Crystal & Space group & System & Theory & Remark & Result \\
\hline
In$_{3}$ScAl$_{2}$Sb$_{6}$ & Pmm2 & - & SevenNet-0 (machine-learned potential) & - & wavenumber of the lowest-lying optical phonon at the Brillouin zone centre (negative if imaginary) 27.41 cm-1 \\
SrIr2O6 & P-31m & +1.8% shear strain between [11-20] and [1-100] & BLYP & - & magnetization M 0.1 Bohr magnetons per atom \\
Cd3ZnTe4 & R3m & - & r2SCAN+SOC & doubtful: it includes the strain energy of another functional's geometry & formation energy -0.5 eV atom⁻¹ \\
Ti$_{2}$ZrMoN$_{4}$ & P$\bar{6}$m2 & - & r2SCAN meta-GGA & doubtful & resistivity ρ at 300 K 159 μΩ cm \\
MgY$_{2}$SiN$_{4}$ & I$\bar{4}$2m & - & rMGGAC & - & hole effective mass (harmonic mean over directions) 1.689 m_e \\
Na$_{8}$SeO$_{3}$ & Pm$\bar{3}$m & - & DFT (PBEsol) & - & static dielectric constant 9 \\
NbVN & P31m & - & r2SCAN+rVV10 & - & DOS within ~0.2 eV of E$_{F}$ 0.425 states/eV per atom \\
Ca$_{2}$Sn$_{3}$Al & Cm & with the lattice vectors of Ca$_{2}$Ga$_{3}$Al & DFT (PBEsol) & - & DOS within ~0.2 eV of E$_{F}$ 0.436 states/eV per atom \\